When the (10-12) surface of hexagonal MnNiGa (space group P63/mmc) is calculated with BEEF-vdW, on RPBE's structures, the BEEF-vdW oxygen adsorption energy E_ads is -0.38 eV, the BEEF-vdW nitrogen adsorption energy E_ads is -0.36 eV and the BEEF-vdW adsorption energy difference (N minus O) is 0.01 eV.